DFT results

Hf₆MnZn₅ (#71), (001) facet, d_slab = 6.8 Å by vdW-DF-cx (remark: doubtful: it includes the strain energy of another functional's geometry) -> surface energy 2.23 J/m2
CsNaPo (#129), (100) facet, d_slab = 5.4 Å by DFT-LDA -> surface energy 0.32 J/m2